{"formula": "Ca6AlFeO2", "sg": "#225", "xc": "DFT-r2SCAN", "remark": "doubtful", "magnetic moment per atom [μ_B/atom]": 0.33}
{"formula": "CoAl2TeO8", "sg": "#65", "xc": "DFT-r2SCAN", "magnetic moment per atom [μ_B/atom]": 0.08}
{"formula": "MnNi3Ga", "sg": "#15", "case": "(010) surface plane, 12.9 Å film", "xc": "DFT-HSE06", "magnetic moment per atom [μ_B/atom]": 1.11}
{"formula": "Mn2Co4ZnIn", "sg": "P4/mmm", "xc": "DFT (LDA)", "magnetic moment per atom [μ_B/atom]": 0.93}
{"formula": "Li2UBr6", "sg": "#12", "xc": "DFT-r2SCAN", "magnetic moment per atom [μ_B/atom]": 0.22}
{"formula": "CoPdPt7", "sg": "#42", "xc": "OFR2", "magnetic moment per atom [μ_B/atom]": 0.39}
{"formula": "EuH2", "sg": "Pnma", "case": "(001) surface, 10.4 Å film", "xc": "DFT-PBEsol", "magnetic moment per atom [μ_B/atom]": 2.33}
{"formula": "GdCrO4", "case": "(110) film, about 10 Å thick, with Se for the outermost O", "xc": "DFT-HSE06", "magnetic moment per atom [μ_B/atom]": 1.38}
{"formula": "MgSc2MnO6", "sg": "R-3", "case": "(11-20) surface, 10.5 Å film", "xc": "r2SCAN+rVV10", "magnetic moment per atom [μ_B/atom]": 0.30}
{"formula": "TiMnRuAl", "sg": "#216", "case": "(110) surface plane, 6.3 Å film", "xc": "DFT-r2SCAN", "remark": "doubtful", "magnetic moment per atom [μ_B/atom]": 0.74}
{"formula": "Fe2P2O7", "sg": "#14", "case": "(010) surface plane, 4.9 Å film", "xc": "DFT-PBEsol", "magnetic moment per atom [μ_B/atom]": 0.73}
{"formula": "Fe3Pt2Ni5", "sg": "#10", "xc": "DFT-PBEsol", "magnetic moment per atom [μ_B/atom]": 1.18}